DFT results

AuInSb (space group P3m1, #156), (11-20) surface plane, 6.1-Å-thick slab; DFT-HSE06; WF: 4.53 eV
Si2Se, sheet; DFT-PBEsol; WF: 4.69 eV
Au4Si (space group C2221), (001) surface, 3.9 Å film; HSE12s (remark: doubtful); WF: 4.63 eV
rock-salt yttrium monosulfide (space group Fm-3m, #225), (0 0 1) surface plane, 16.4-Å-thick slab; DFT-PBEsol; WF: 2.45 eV
RuRhTe<sub>4</sub> (space group P2<sub>1</sub>/c, #14), (0 1 0) surface plane, 12.8-Å-thick slab; r²SCAN+rVV10; WF: 4.59 eV
Sc2PdSi2 (space group P4/mbm), (100) surface, 6.3 Å film; DFT (LDA); WF: 3.89 eV
MoPt2Si2Ge (space group Pmc21), (010) surface, 9.3 Å film; DFT-HSE06; WF: 4.11 eV
IrRhAl<sub>4</sub> (space group C2/m, #12), (0 1 0) surface plane, 7.1-Å-thick slab; DFT-PBEsol; WF: 4.57 eV
BaTiRhP2(100) surface (space group I-4m2), slab thickness = 3.9 Å; BEEF-vdW; WF: 3.94 eV
Fe2CoNi4 (space group I4/mmm), (110) surface, 8.7 Å film; DFT-r2SCAN; WF: 4.60 eV
Ca<sub>4</sub>Zn<sub>3</sub>In (space group I4/mmm, #139), (1 0 0) surface plane, 7.8-Å-thick slab; N12; WF: 2.96 eV
SrLa<sub>5</sub>Ag<sub>6</sub> (space group Cmmm, #65), (0 1 0) surface plane, 8.0-Å-thick slab; DFT-HSE06; WF: 2.86 eV